DFT results

* CoZrB glass (atomic ratio Co:Zr:B = 63:15:22): DFT (r2SCAN) (remark: a learned potential made the glass) harmonic heat capacity (100 K) 0.215 J/(g K), harmonic heat capacity (150 K) 0.298 J/(g K), harmonic heat capacity (200 K) 0.349 J/(g K), harmonic heat capacity (250 K) 0.381 J/(g K), harmonic heat capacity (300 K) 0.403 J/(g K), harmonic heat capacity (400 K) 0.428 J/(g K)
* amorphous Hf31Y29Zr26Al14 oxide: r2SCAN+rVV10 (remark: a learned potential made the glass) harmonic heat capacity (500 K) 0.453 J/(g K), harmonic heat capacity (600 K) 0.468 J/(g K)
* Sn–Hf–In–O glass (26.9 at.% Sn, 5 at.% Hf, 1.7 at.% In and 66.4 at.% O): r2SCAN+rVV10 (remark: a learned potential made the glass) harmonic heat capacity (500 K) 0.415 J/(g K), harmonic heat capacity (600 K) 0.429 J/(g K)
* Fe7Co2B glass: DFT (r2SCAN) (remark: a learned potential made the glass; some cells are partly ordered) harmonic heat capacity (500 K) 0.460 J/(g K), harmonic heat capacity (600 K) 0.466 J/(g K)
* amorphous Ni50Pd50: DFT (r2SCAN) (remark: a learned potential made the glass; some cells are partly ordered) harmonic heat capacity (100 K) 0.197 J/(g K), harmonic heat capacity (150 K) 0.245 J/(g K), harmonic heat capacity (200 K) 0.267 J/(g K), harmonic heat capacity (250 K) 0.279 J/(g K), harmonic heat capacity (300 K) 0.285 J/(g K), harmonic heat capacity (400 K) 0.293 J/(g K)
* Si–Zn–O glass (32 at.% Si, 2 at.% Zn and 66 at.% O): r2SCAN+rVV10 (remark: a learned potential made the glass; the cells have voids) harmonic heat capacity (500 K) 0.937 J/(g K), harmonic heat capacity (600 K) 1.00 J/(g K)
* Al–Hf–Si–O–N glass (21.9 at.% Al, 9.5 at.% Hf, 8.4 at.% Si, 43.4 at.% O and 16.9 at.% N): r2SCAN+rVV10 (remark: a learned potential made the glass) harmonic heat capacity (100 K) 0.156 J/(g K), harmonic heat capacity (150 K) 0.256 J/(g K), harmonic heat capacity (200 K) 0.343 J/(g K), harmonic heat capacity (250 K) 0.415 J/(g K), harmonic heat capacity (300 K) 0.472 J/(g K), harmonic heat capacity (400 K) 0.552 J/(g K)
* GaSeS glass (atomic ratio Ga:Se:S = 9:82:9): r2SCAN+rVV10 (remark: a learned potential made the glass) harmonic heat capacity (500 K) 0.331 J/(g K), harmonic heat capacity (600 K) 0.333 J/(g K)
* In–Sn–Ga–Al–O glass (19 at.% In, 10.2 at.% Sn, 5.3 at.% Ga, 3.4 at.% Al and 62 at.% O): r2SCAN+rVV10 (remark: a learned potential made the glass) harmonic heat capacity (500 K) 0.460 J/(g K), harmonic heat capacity (600 K) 0.475 J/(g K)
* amorphous Ge16Se84: r2SCAN+rVV10 (remark: a learned potential made the glass) harmonic heat capacity (100 K) 0.222 J/(g K), harmonic heat capacity (150 K) 0.264 J/(g K), harmonic heat capacity (200 K) 0.285 J/(g K), harmonic heat capacity (250 K) 0.296 J/(g K), harmonic heat capacity (300 K) 0.303 J/(g K), harmonic heat capacity (400 K) 0.310 J/(g K)
* Hf–Ba–O glass (23.4 at.% Hf, 14.9 at.% Ba and 61.7 at.% O): r2SCAN+rVV10 (remark: a learned potential made the glass) harmonic heat capacity (100 K) 0.140 J/(g K), harmonic heat capacity (150 K) 0.192 J/(g K), harmonic heat capacity (200 K) 0.230 J/(g K), harmonic heat capacity (250 K) 0.258 J/(g K), harmonic heat capacity (300 K) 0.278 J/(g K), harmonic heat capacity (400 K) 0.303 J/(g K)
* Hf–Ti–Sc–O glass (25.1 at.% Hf, 5.1 at.% Ti, 3.7 at.% Sc and 66 at.% O): r2SCAN+rVV10 (remark: a learned potential made the glass) harmonic heat capacity (500 K) 0.373 J/(g K), harmonic heat capacity (600 K) 0.386 J/(g K)